At the r2SCAN+rVV10 level, Bi3SCl7 (P3m1, #156) shows a DOS-weighted average of E − E_VBM over occupied Cl 3p states of -1.90 eV.